Simulation summary

According to DFT (LDA), half-Heusler HfNiSi (-1.5% biaxial strain in the (001) plane) has a directional harmonic mean hole mass ⟨1/m_h*⟩⁻¹ of 0.704 m0.
At the DFT-r2SCAN level, Mg1 Se1 Sn1 Te1 in P3m1 shows an average volume per atom of 33.8 Å^3/atom.
According to AM05, titanium tantalum silicide (TiTaSi) in Pnma (on the lattice of HfTaSi) has a near-Fermi-level density of states (DOS, window half-width ≈ 0.4 eV) of 0.623 states/eV per atom.
According to PBE0, Al2CS in R3m (+1% uniaxial strain along [11-20]) has a computed band gap of 2.30 eV.
At the DFT-r2SCAN level, tantalum zirconium carbide (TaZrC) in P3m1 (on the lattice of TaVC) shows a computed band gap of 0.00 eV.
According to HSE06@PBE, lutetium tantalum oxide (LuTaO₄) in P4̄m2 (at 2.5 GPa) has a computed direct band gap of 5.150 eV.
At the DFT-r2SCAN level, Ge2 Hf1 N4 in Pm shows an avg. NN distance at the Hf site (4 neighbors) of 2.014 Å.
According to DFT-HSE06, tetragonal PbTiO3 in P4mm (+0.8% uniaxial strain along [001]) has a computed direct band gap of 3.890 eV.
At the DFT-PBEsol level, C1 Ge2 Si1 in Pmm2 (at 5 GPa) shows a unit-cell edge length a of 3.494 Å, a b-axis length of 3.534 Å, a lattice constant c of 15.41 Å, a mass per unit volume of 4.851 g/cm^3, a mean distance to the closest neighbouring atom of 2.125 Å and a shortest Si–neighbor distance in the first coordination shell of 2.274 Å.
According to MACE-MPA-0 (machine-learned potential), Pb3HfZrNbO9 in P3m1 has a frequency of the lowest Γ-point optical mode (negative values denote imaginary frequencies) of 18.91 cm⁻¹.
According to PBE+D3(BJ), tungsten molybdenum selenide (WMoSe₄) in Pmma (+1% biaxial strain in the (100) plane) has an average volume per atom of 20.1 Å^3/atom.
According to DFT (LDA), Ge1 Pd4 Si3 in R3 has a near-Fermi-level density of states (DOS, window half-width ≈ 0.2 eV) of 0.301 states/eV per atom.
According to MACE-MPA-0+D3(BJ) (machine-learned potential), magnesium cadmium zinc oxide (MgCdZnO₃) in Cm has a ΔH_f of -1.85 eV atom⁻¹.
According to PET-OMAD-S+D3(BJ) (machine-learned potential), SnSi4C5 in P3m1 (remark: without LO-TO splitting) has a highest optical phonon frequency at Γ of 918 cm⁻¹.
At the PET-OMat-S (machine-learned potential) level, C1 Ge1 Si3 in Cm (+3% biaxial strain in the (001) plane) shows an average volume per atom of 17.2 Å^3/atom.
At the GW (G0W0 from PBEsol) level, ilmenite MgSnO₃ shows a computed band gap of 4.58 eV. Experiment gives MgSnO3 (phase not stated) an optical gap of 3.38 eV (film, direct allowed, spray-deposited from 1:1 Mg:Sn solution, annealed at 500 C, Tauc plot).
At the GW (G0W0 from PBE) level, wurtzite SiGe in P6₃mc shows a computed direct band gap of 1.089 eV.
At the Stillinger-Weber (force field) level, Cd3 S1 Se1 Te1 in Imm2 shows an average volume per atom of 28.6 Å^3/atom.
At the DFT-r2SCAN level, Cu1 Ga1 Se1 Te1 in P4/mmm shows an average volume per atom of 20.5 Å^3/atom.
According to DFT-PBEsol, intermetallic TaW₆Mo in P2/m (+2% biaxial strain in the (001) plane) has a unit-cell edge length a of 2.797 Å, a b-axis length of 4.566 Å, a lattice constant c of 10.21 Å, a mass per unit volume of 17.63 g/cm^3, a mean distance to the closest neighbouring atom of 2.692 Å and a shortest Ta–neighbor distance in the first coordination shell of 2.740 Å.
According to SCAN, an atomically thin sheet of Mo1 S2 Te2 W1 has a computed direct band gap of 1.367 eV.
At the rigid-ion Morse (force field) level, rhombohedral BaTiO₃ (+1.2% biaxial strain in the (0001) plane) (remark: doubtful) shows a strain energy per atom of 4.197 meV/atom and a ⟨σ_∥⟩ (tension positive) of 4.290 GPa.
At the DFT (LDA) level, θ-Al2O3 in C2/m (+0.5% biaxial strain in the (001) plane) shows a computed band gap of 4.32 eV. In the lab, unstrained Al2O3 (θ, C2/m) shows a band gap of 7.4 eV.
At the optB88-vdW level, lead zinc selenide (PbZnSe₂) in R3̄m (at 1 GPa) shows a near-Fermi-level density of states (DOS, window half-width ≈ 0.2 eV) of 0.024 states/eV per atom.
According to DFT-PBE, scandium copper gallium oxide (ScCu₂GaO₄) in P3̄m1 (-3% biaxial strain in the (0001) plane) has an average volume per atom of 11.7 Å^3/atom.
At the r²SCAN+rVV10 level, Ge2 Sb1 Te5 V1 in P3m1 shows a near-Fermi-level density of states (DOS, window half-width ≈ 0.2 eV) of 0.393 states/eV per atom, a spin polarisation of the electronic states near the Fermi level of 84.62 % and a largest local spin magnetic moment μ_spin of 2.316 μB.
At the PBE+D3(BJ) level, trigonal Se in P3221 (remark: without LO-TO splitting) shows a highest optical phonon frequency at Γ of 203 cm⁻¹. Experiment gives it a highest zone-centre phonon of 29.5 meV (trigonal, A1 mode, Raman).
At the GW (G0W0 from PBE) level, Ge1 Si6 Sn1 in P4̄2m (at 0.5 GPa) shows a computed direct band gap of 0.544 eV.
According to PBE+D3(BJ), Ga2 N1 Sb1 in P4̄m2 has a computed band gap of 0.00 eV.
According to TPSS, Mg3 Se1 Te2 in Imm2 has an electron effective mass m* of 0.19 m0.
According to DFT-PBE, C1 N1 Nb1 Zr1 in R3m has a near-Fermi-level density of states (DOS, window half-width ≈ 0.2 eV) of 0.347 states/eV per atom and a ⟨v_F⟩ of 6.437 10⁵ m/s.
According to DFT-PBE, palladium chromium oxide (PdCrO₂) in C2/m (-2.25% biaxial strain in the (010) plane) has a net magnetic moment μ of 0.00 μ_B/atom.